First-principles data

Crystal & Symmetry & Theory & Remark & Alloy formation enthalpy from the R$\bar{3}$m parent compounds Ca$_2$RuZn$_3$ and Cd$_2$RuZn$_3$ [meV per atom] \\
\hline
CaCdRuZn3 & R3m & optPBE-vdW & doubtful: the cell and its end members may not have kept one structure & -80.73 \\